- Ru(0001) with 1 ML of H in fcc hollow sites, tetrakis(dimethylamido)hafnium adsorbed, supercell area of 1.01 nm²: r2SCAN+rVV10 shortest hafnium–ruthenium distance, from the molecule to the surface 4.06 Å, net Bader charge on the adsorbed molecule 0.22 e